DFT (LDA) predicts that polar orthorhombic (Pca21) Hf0.5Zr0.5O2 with Mg on 6.25% of the cation sites and compensating vacancies on 3.12% of the O sites ((111) film at 0% biaxial strain, one quasi-random Hf15Zr15Mg2O62 cell, single domain, axis 1 the long one and 3 along the polarization as counted from fluorite) (remark: not checked against measurements) has an effective piezoelectric coefficient d33,f of a clamped film along the film normal of 0.48 pm/V. DFT (r2SCAN) predicts that calcium- and silicon-codoped wurtzite AlN, with 16.7% and 16.7% of cation sites occupied, respectively ((0001) film at -2% biaxial strain, one quasi-random Al32Ca8Si8N48 cell, single domain) (remark: the same calculation in r2SCAN+rVV10 missed its lab check; functionals disagree widely) has an effective piezoelectric coefficient d33,f of a clamped film along the film normal of 0.93 pm/V.